Computed values

Compound & Space group & Functional & Remark & Enthalpy of mixing ΔH$_{mix}$ from the P4/mmm end members MgHfPd$_2$ and MgHfNi$_2$ [meV/atom] \\
\hline
MgHfNiPd & Cmm2 & optB88-vdW & doubtful: it includes the strain energy of another functional's geometry & 9.316 \\